TaNb6Mo2 [C2/m], (100) surface plane, thickness t = 9.7 Å by MS1 → vacuum work function 3.7 eV
WAl [P4/nmm], (110) surface plane, thickness t = 11.5 Å by SOGGA → vacuum work function 4.7 eV
NbIr, (001)-oriented slab, thickness of about 10 Å, with substitution of the outermost Nb by Hf by PBEsol → vacuum work function 4.1 eV
TiSnSe4 [C2/m], 2D sheet, number of layers: 4 by HSE06+D3(BJ) → vacuum work function 6.1 eV